First-principles data

1. tetragonal V<sub>3</sub>AlH(102) slab (P4<sub>2</sub>/mnm): DFT (r2SCAN) work function 3.9 eV